Task: estimate the HSE06-D3(BJ)//r2SCAN+rVV10 result for the reaction Si2H5* → SiH2* + SiH3* (decomposition of an adsorbed fragment; the group's SiH3 moves to a surface Ge atom that is bonded to its site, and its Si atom bonds to a surface Ge atom that is bonded to its site) at neighbouring atoms of two dimers in one row (Ge-Si2H5 and Ge-H) on Ge(001)-(2×1), bare except at the reaction site (slab model with a 2.56 nm² lateral cell) (remark: r2SCAN+rVV10 missed its lab check on barriers; a state with two lone dangling bonds may have a lower, spin-polarized form).
Answer: forward reaction barrier, Ea,fwd 0.52 eV and energy barrier of the reverse step 0.51 eV

Q: What does DFT (PBEsol) give for the band of the C-C stretch of CH3 bonded to C (mixed with the C-C stretch of C bonded to three C and Ru; skeletal bend at Ru bonded to six C and O; the lower in wavenumber of 2 such; one mode per cell) at the reacting site after the step Ru(dmbd)(CO)3 → Ru(dmbd)(CO)2* + CO (dmbd = 2,3-dimethylbutadiene) on hydroxylated α-Al₂O₃(0001) with a bridging OH density of 15.3 nm⁻² (computational cell 1.4 nm² in area) (remark: the product may have lower forms)?
A: The avg. bond length (stretching bonds) is 1.497 angstrom.

Q: What does r2SCAN meta-GGA give for a Ga atom (bonded to 4 O; 3.20 Å from the defect) at interstitial H (charge -1; as a hydroxyl; nearest metals Zn at 2.3 Å, Ga at 2.5 Å, In at 2.7 Å, In at 3.0 Å and Ga at 3.1 Å) in amorphous In-Ga-Zn oxide (In:Ga:Zn = 2:3:1) (remark: not checked against measurements; a learned potential made the glass; it may ionize in a larger cell; metals trap two of the electrons, and in HSE06 such forms are almost never as stable as charge +1; includes a lasting rearrangement of the glass; without the cell's charged background, about 0.2 eV higher per unit of positive charge; with the core hole its sign may differ)?
A: The initial-state Ga 1s core-level binding energy shift relative to the Ga average in the defect-free film is -0.54 eV and the initial-state Ga 1s core-level shift (CLS) from the same atom's binding energy in the pristine structure is 0.05 eV.

Task: estimate the B3LYP-D4/C-PCM result for transition state 2 for oxidative attack of aqueous HO₂⁻ on the Si-Si bond of the Si model cluster Si(SiH₃)(OH)₂-SiH₃ (2 further explicit waters, etchant at 1 mol/L, multistep oxidation; at this point: Si-O forms, Si-Si breaks, O-O breaks and H transfer).
Answer: distance between the central Si and the leaving Si 2.500 angstrom and imaginary-mode frequency νi (magnitude) 262 cm^-1

Task: estimate the one-shot HSE06 on r2SCAN+rVV10 orbitals and geometries result for an unsupported (101) slab of rutile SnO₂ (space group P42/mnm) containing 3 cation layers (unpassivated) (remark: this method missed its lab check; the k-mesh can miss a band edge).
Answer: ionisation potential from the bulk valence band maximum averaged over the two faces 8.79 eV

Q: What does DFT (PBEsol) give for molybdenum cluster (n = 6) on a bare IrO₂(110) substrate (unreacted with the surface) (remark: the same calculation in r2SCAN+rVV10 missed its lab check; may include a change of the surface itself; a larger cell may hold a lower, longer shape; rests on an intact structure that is metastable against reacting with the surface; the thin slab distorts)?
A: The energy difference between heaped or upright and flat-lying structures (former minus latter) is -0.20 eV.

Task: estimate the DFT (PBEsol) result for anatase TiO2 with 1 V for Ti and 1 N for O in 16 formula units (lowest arrangement found, stress-free, space group Pm) (remark: not checked against measurements).
Answer: lowest zone-center optical phonon frequency of the 48-atom cell without LO-TO splitting 68 cm^-1 and highest Γ-point optical phonon frequency (48-atom cell, without LO-TO splitting) 1000 cm^-1

Q: What does HISS give for C on O's site near the interface of amorphous Al2O3 on β-Ga2O3(-201) (0.8 Å into the β-Ga2O3 from interface 1) (remark: one site in one model; includes a wider rearrangement of the stack; the same calculation in HSE06 missed its lab check)?
A: The (+4/0) defect level above EV of β-Ga₂O₃ is 3.54 eV.

Q: What does RPBE//r2SCAN+rVV10 give for the reaction SnH3* → SnH2* + H* (decomposition of an adsorbed fragment; the group's H moves to a surface Si atom that is three or more bonds from its site, and its Sn atom bonds to a surface Si atom that is two bonds from its site) at the two atoms of one dimer (Si-SnH3 and Si-H) on otherwise clean Si₀.₅Ge₀.₅(001)(2×1) of an unrelaxed epilayer lattice-locked to silicon, −2.0% biaxial strain (slab model with a 2.36 nm² lateral cell) (remark: not checked against measurements; a state with two lone dangling bonds may have a lower, spin-polarized form; one random arrangement of the alloy)?
A: The reaction energy, E(products) − E(reactants) is -0.74 eV.

Task: estimate the DFT-LDA result for perovskite BaTiO3 with 1 Bi for Ba and 1 Li for Ba in 8 formula units (lowest arrangement found, stress-free, space group P4mm, pseudocubic axes a ≤ b ≤ c, single domain at 0 K and fixed strain) (remark: the same calculation in r2SCAN+rVV10 missed its lab check; the cell is polar, so this may be a frozen ferroelectric's response).
Answer: ΔD/(ε0 ΔE) along b between E = ±1 MV/cm 116, induced dipole moment per unit volume along b in a 1 MV/cm field 10.14 μC/cm2 and energy storage density at 1 MV/cm along b 4.47 J/cm³

Task: estimate the r2SCAN+rVV10 on r2SCAN geometries result for one impact of a neutral 15 eV Ar atom on initially bare Si(100), with buckled dimers (p(2×2)), after adding 10.2 Cl per nm² (incident along the normal, on a line that passes 1.55 Å from Cl 0.7 Å below the top and 1.81 Å from Cl 1.9 Å below the top, slab at 0 K) (remark: not checked against measurements; one trajectory, not a mean).
Answer: reaction energy for initial slab + free projectile → relaxed slab + outgoing species at rest 1.70 eV

Task: estimate the r2SCAN+rVV10 result for the band of the Si-O stretch of OH bonded to Si (mixed with the motion of the slab's own bonds; the highest in wavenumber of 3 such; one mode per cell) at the reacting site after the step O-H* + Si(nPr)(OMe)3 → O-Si(OMe)3* + C3H8 on SiO₂(101) (α-cristobalite, 4.9 single silanols/nm²) (computational cell 1.6 nm² in area) (remark: the product may have lower forms).
Answer: avg. bond length (stretching bonds) 1.608 angstrom, Cartesian interatomic force constant along the bond 29.5 eV/Å² and band composition (share of the assigned motion) 65 %

Task: estimate the PBEsol on HSE06 geometries result for the Ga_{Hf}–N_{O} pair in ordered Hf₀.₅Zr₀.₅O₂ (Pc) (polar orthorhombic phase, Hf and Zr in alternate (001) planes, charge +3, spin 1/2, on the O site with 1 Hf and 2 Zr at a mean 2.11 Å, about C1 symmetry, nucleus: O with 1 N at 1.35 Å, 1 Hf at 2.16 Å and 1 Zr at 2.36 Å, 1.35 Å from the atom with the most spin).
Answer: ¹⁷O isotropic hyperfine coupling constant -3.64 MHz, uniaxial hyperfine constant b of the oxygen-17 nucleus (A∥ = a + 2b) -21.2 MHz, nuclear quadrupole coupling constant of ¹⁷O -12.0 MHz and local spin population from Voronoi analysis 0.122 electrons

Q: What does LC-ωPBE-D3(BJ)/SMD//B3LYP-D4 give for the hydrolysis of the Si-Si bond in Si(OH)₃-SiH(SiH₃)₂ (a cluster model of silicon) in aqueous solution (alternative associative route rather than the lowest found, in neat water with 3 additional explicit waters) (remark: this method missed its lab check)?
A: The ΔG‡(25 °C, largest rise from reactants or any earlier minimum) is 103.6 kJ/mol.

Q: What does r2SCAN+rVV10//rev-vdW-DF2 give for the reaction SiH2I2* → SiH2I* + I* on Si-terminated tetragonal WSi2(112) precovered with 6.4 Br per nm² (1.24 nm² cell) (remark: the same calculation in rev-vdW-DF2 missed its lab check on clean surfaces' barriers; the surface itself rearranges; the layer rearranges into a higher form than its reference, and a lower one may exist; the layer has a lower arrangement that the search missed)?
A: The Ea of the reverse step, with the products adsorbed apart as the reference is 1.53 eV.

Q: What does B3LYP-D4/C-PCM give for the aqueous cleavage of the Si-O bond of SiF3-OPO(OH)2 (a cluster model of phosphosilicate glass) by H3PO4 (3 further explicit waters, etchant at 1 mol/L, associative path) (remark: this method missed its lab check)?
A: The Gibbs free energy at 25 °C of the upper point relative to the lower point (points taken from the ωB97M-V barrier) is 35.9 kJ/mol.

Q: What does LDA on PBEsol geometries give for amorphous Ni36Al54O10 (melt-quenched) (remark: its elements have begun to separate, so it may depend on the cell's size; a learned potential made the glass)?
A: The total DOS per atom at the Fermi energy is 0.33 states/(eV atom).

Task: estimate the r2SCAN+rVV10 result for the band of the O-H stretch of hydrogen-bonded OH bonded to two Hf (one mode per cell) at the reacting site before the step O-H* + AlEt3 → O-AlEt2* + C2H6 on hydroxylated (-111) face of monoclinic-phase HfO₂ with singly coordinated OH at 2.3 nm⁻² and bridging OH at 2.3 nm⁻² (computational cell 1.3 nm² in area).
Answer: avg. bond length (stretching bonds) 0.997 angstrom, Cartesian interatomic force constant along the bond 34.0 eV/Å² and hydrogen-to-oxygen distance in the hydrogen bond 1.73 angstrom

Q: What does HSE06 hybrid DFT give for an O atom (bonded to 3 Al at 1.76 to 1.90 Å; 2.8 Å from the defect's centre; 2.7 Å into the amorphous Al2O3 from the interface) at an O vacancy (charge +2; 4.2 Å into the amorphous Al2O3 from the interface) in a stack of a-ZrO₂/a-Al₂O₃ stack (remark: one small model of the interface; includes a wider rearrangement of the stack)?
A: The q_IAO(O) in the ground state is -0.88 e.

Task: estimate the rev-vdW-DF2 result for P on Mo's site in free-standing monolayer 2H-MoS2 (remark: such values missed their lab check).
Answer: charge-state transition level (+/0) referenced to the VBM 0.02 eV, charge-state transition level (+/0) under the CBM 1.70 eV, ε(+1/0) − E_vac -6.14 eV, charge-state transition level (0/-) referenced to the VBM 0.94 eV, charge-state transition level (0/-) under the CBM 0.79 eV and ε(0/-1) − E_vac -5.22 eV

Q: What does TASK give for an N vacancy near the interface of Si3N4 on the polar faces of GaN (6.0 Å into the GaN from interface 2, the N face, (000-1), of GaN against Si3N4) (remark: one site in one model; one charge is only metastable; the same calculation in HSE06 missed its lab check)?
A: The ε(+3/+2) − E_VBM, GaN is -0.14 eV, the ε(+3/+1) − E_VBM, GaN is -0.20 eV and the ε(+2/+1) − E_VBM, GaN is -0.25 eV.

Task: estimate the r2SCAN meta-GGA result for an In atom (bonded to 5 O; 3.18 Å from the defect) at an O vacancy holding one H (charge -1; as H on metal; the missing O was bonded to 3 In; nearest metals In at 1.7 Å, In at 1.9 Å, In at 2.3 Å, Zn at 3.0 Å and In at 3.8 Å) in amorphous In-Zn oxide (In:Zn = 5:1) (remark: not checked against measurements; a learned potential made the glass; it may ionize in a larger cell; metals trap two of the electrons, and in HSE06 such forms are almost never as stable as charge +1; without the cell's charged background, about 0.2 eV higher per unit of positive charge; with the core hole its sign may differ).
Answer: initial-state In 1s core-level binding energy shift relative to the In average in the defect-free film -0.29 eV and initial-state In 1s core-level shift (CLS) from the same atom's binding energy in the pristine structure 0.04 eV

Task: estimate the RPBE//rev-vdW-DF2 result for HCOOH* → CHOH* + O* on Mo(321) precovered with 9.0 CO/nm² (slab area 1.11 × 10⁻¹⁴ cm² per cell) (remark: the layer rearranges into a higher form than its reference, and a lower one may exist; the layer has a lower arrangement that the search missed; the barrier may be too high, as the path starts above the reactants' lowest state; the search may have missed a lower arrangement of the layer).
Answer: Ea of the reverse step, with the products adsorbed apart as the reference 0.29 eV

Task: estimate the r2SCAN meta-GGA result for the Iᵢ defect in palladium (Fm-3m) (another low-energy configuration, I with 7 neighboring Pd, 1.79 Å from the closest Pd site of the perfect crystal) (remark: run without spin, though r2SCAN would give the crystal moments).
Answer: lowest of the three local vibrational mode energies of I (host atoms fixed) 24 meV, I vibrational energy ħω (middle of three modes, frozen host lattice) 26 meV and vibrational quantum hν of I in a rigid host (stiffest of three modes) 26 meV

Task: estimate the r2SCAN meta-GGA result for Ge on La's site next to Zr on La's site in hexagonal La2O3 (P-3m1) (charge -2) (remark: such values missed their lab check).
Answer: initial-state O 1s ΔBE referenced to the defect-free host (1 atom, distance to defect center 1.8 Å, algebraic minimum over 2 nonequivalent sites at that distance) -0.15 eV, initial-state O 1s core-level shift (CLS, binding-energy scale) from pristine bulk for one atom in the shell 1.8 Å from the defect center, higher in value of the shell's 2 site classes 0.02 eV, initial-state O 1s core-level binding energy shift relative to the pristine crystal for an atom 3.1 Å from the defect center 0.14 eV, initial-state O 1s core-level binding energy shift relative to the pristine crystal for an atom 3.2 Å from the defect center 0.10 eV, initial-state O 1s ΔBE referenced to the defect-free host (1 atom, distance to defect center 3.3 Å, algebraic minimum over 2 nonequivalent sites at that distance) -0.43 eV and initial-state O 1s core-level shift (CLS, binding-energy scale) from pristine bulk for one atom in the shell 3.3 Å from the defect center, higher in value of the shell's 2 site classes 0.08 eV

Q: What does DD-RSH-CAM give for the Ca_{Al} defect in luzonite-type Ga₀.₇₅Al₀.₂₅As (ordered alloy) (remark: a further charge may be stable; this method missed its lab check)?
A: The most positive thermodynamically stable charge state is 0.00 e and the minimum stable charge state is -1 e.

Task: estimate the r2SCAN with HSE06 band edges result for the Y_{Zr} defect in m-zirconium dioxide (remark: less sure for a partly filled d or f shell; the host's gap may be too narrow; the carriers probably lie mostly on the host's atoms; this method missed its lab check).
Answer: charge-state transition level (+/-) referenced to the VBM 0.78 eV and charge-state transition level (+/-) under the CBM 4.43 eV

Task: estimate the rev-vdW-DF2 on r2SCAN+rVV10 geometries result for the reaction La-O + HBr → La-Br + H-O of one molecule with one La-O bond in LaAlO₃ (amorphous) (site: one bond selected for low TS energy, length: 2.79 Å, attacked La neighbours: 6 O, leaving O neighbours: 4 La, angles to the bond at O: 87°, 127°, 130°) (remark: the same calculation in r2SCAN+rVV10 missed its lab check on reaction energies; a learned potential made the glass; other bonds change too; the search is unsure in glasses with a metal; the molecule falls apart with no barrier; the attacked bond doesn't fully break).
Answer: net reaction energy E_rxn (reference: molecule in vacuum and empty glass matrix, negative values favorable) -0.81 eV

Q: What does r2SCAN meta-GGA give for an In atom (neighbours O at 2.09, 2.17, 2.19, 2.21, 2.25 and 2.30 Å; nearest metal In at 3.12 Å; 2.39 Å from the defect) at interstitial H (charge +1; as a hydroxyl; nearest metals In at 2.4 Å, In at 2.6 Å, In at 2.7 Å, In at 2.8 Å and In at 3.1 Å) in amorphous multicomponent oxide with In, Ga and Zn cations in a mole ratio of 10:1:1 (remark: such values missed their lab check, which had only other elements; a learned potential made the glass)?
A: The nuclear quadrupole interaction constant C_Q(¹¹⁵In) is 118 MHz and the quadrupolar asymmetry parameter ηQ is 0.23.

Task: estimate the rev-vdW-DF2 result for the reaction Ir(C2H4)2Cp(g) + 9/4 H2O(g) → Ir(s) + 7/8 CpH(g) + 7/4 C2H4(g) + 9/8 CO2(g) + 21/8 H2(g) (remark: this method missed its lab check, putting depositions too far uphill).
Answer: electronic energy of reaction 0.81 eV, free energy change of the reaction at 200 °C, 1 bar of each gas -1.74 eV, free energy change of the reaction at 300 °C, 1 bar of each gas -2.15 eV and free energy change of the reaction at 400 °C, 1 bar of each gas -2.56 eV

Q: What does HSE06 on r2SCAN geometries give for a Zn atom (bonded to 4 O; 3.85 Å from the defect) (the lower in coupling of 2 such) at an O vacancy (charge 0; the missing O was bonded to 4 Zn; nearest metals Zn at 1.3 Å, Zn at 1.7 Å, Zn at 1.8 Å, Zn at 2.9 Å and Zn at 3.5 Å) in amorphous Ga-Zn oxide (Ga:Zn = 1:5) (remark: such values missed their lab check; a learned potential made the glass)?
A: The ⁶⁷Zn NMR quadrupolar coupling parameter C_Q is 19.5 MHz.

Task: estimate the r2SCAN meta-GGA result for the Cd_{Ta} defect in Ta₅N₆ (P6₃/mcm) (most stable of the symmetry-inequivalent sites).
Answer: q_Bader(Cd) 1.18 e, Cd site moment, m(Cd) 0 μB, trace of the relaxation volume tensor 4.8 Å3 and shortest Cd-N interatomic distance 2.24 angstrom